Computed values

According to MACE-MPA-0 (machine-learned potential), Sc₂AsBi in No. 123 has a shear modulus (VRH average) of 43.21 GPa, a Young's modulus E in the Hill approximation of 107.5 GPa, a stiffness matrix element C11 of 123.8 GPa, a stiffness matrix element C12 of 57.48 GPa, a stiffness matrix element C13 of 28.02 GPa and a stiffness matrix element C33 of 154.3 GPa.
At the PBEsol level, rhombohedral BiAlO3 in R3c (+2% biaxial strain in the (10-10) plane) shows a computed bandgap of 2.7 eV.
According to TM, Sc₂STe₂ in No. 166 has a DOS within ~0.2 eV of EF of 0.088 states/eV per atom.
At the r2SCAN+D3(BJ) level, C₇H₄Cl₂O in No. 4 (remark: without LO-TO splitting) shows a highest phonon wavenumber at q = 0 (without LO–TO splitting) of 3210 cm^-1.
According to mBJ, Ca₂Lu₂O₅ in No. 123 (remark: doubtful) has a mh* (harmonic average over directions) of 2.622 m_0.
According to r2SCAN, SrCaTiO₄ in No. 63 (in the SrCaGeO₄ lattice) has a Debye characteristic temperature from elastic data of 649.1 K.
According to PBEsol, ZnBi₂O₆ in No. 5 has a cell volume per atom of 13 A^3/atom.
At the r2SCAN+rVV10 level, C26H18N4Ni in Cmc21 (at 3 GPa) (remark: doubtful) shows an electron effective mass of 2.04 m_0.
According to rVV10, C₂₀H₁₄S₂ in No. 14 (under 2 GPa pressure) has a mh* (harmonic average over directions) of 1.686 m_0.
According to r2SCAN, Ni₃Au₂Ga in No. 65 has a DOS within ~0.2 eV of EF of 0.518 states/eV per atom.
According to r2SCAN, VZr₅C₆ in No. 12 has a cell volume per atom of 12 A^3/atom.
According to vdW-DF-cx, KOsF6 in R-3 (remark: doubtful) has an electron effective mass of 5.86 m_0.